DFT results

yttrium scandium indium nitride Y₂ScInN₄ (No. 25)
functional: DFT (PBEsol)
remark: without LO-TO splitting
top optical phonon: 591 cm-1

NbWMo₄ intermetallic (No. 35), (100) slab, thickness t = 6.3 Å
functional: HISS
density of states within about 0.2 eV of the Fermi level: 0.578 states/eV per atom

Hf4ZrSe10 (C2/m)
functional: PET-OMAD-S+D3(BJ) (machine-learned potential)
lowest optical phonon at the zone centre (negative if imaginary): 57.26 cm⁻¹

Ni₃Ga₂Al intermetallic (No. 164), zinc incorporated on the gallium sublattice (ZnGa), 1/12 substitution
functional: DFT (r2SCAN)
substitution energy: 0.2 eV

niobium sulfide Nb₅S₂ (No. 2), neutral interstitial carbon (Cᵢ), 28-atom supercell
functional: DFT (r2SCAN)
largest shift of a host atom: 0.299 Å

bismuth ruthenium fluoride BiRuF₆ (No. 148), titanium incorporated on the ruthenium sublattice (TiRu), 1/4 substitution
functional: DFT (PBEsol)
remark: doubtful
substitution energy: -7.7 eV

neodymium yttrium sulfide NdY₃S₆ (No. 11), (100) slab, thickness t = 10.3 Å
functional: MACE-MPA-0+D3(BJ) (machine-learned potential)
surface energy: 1.1 J/m2

Ge₂K₂O₇Sr₂ (No. 147)
functional: DFT (r2SCAN)
density: 3.622 g/cm³
mean distance to the nearest neighbour: 1.983 Å
lattice constant a: 5.812 Å
lattice constant c: 8.005 Å
mean distance from Sr to its 3 nearest neighbours: 2.340 Å

magnesium cadmium selenide MgCd₄Se₅ (No. 82), (100) slab, thickness t = 4.8 Å
functional: hybrid DFT (HSE06)
ionization energy: 6.4 eV

ZrAu₂Ga intermetallic (No. 225), (110) slab, thickness t = 9.3 Å
functional: DFT (PBEsol)
surface energy: 1.2 J/m2

AlNaPo₂ (No. 140), (101) slab, thickness t = 8.0 Å
functional: PET-MAD-S 1.6+D3(BJ) (machine-learned potential)
surface energy: 0.5 J/m2

tungsten titanium molybdenum sulfide WTiMo₂S₈ (No. 156), neutral missing sulfur atom (VS) (site 7 of 8), 36-atom supercell
functional: HSEsol+SOC
density of states within about 0.4 eV of the Fermi level: 0.105 states/eV per atom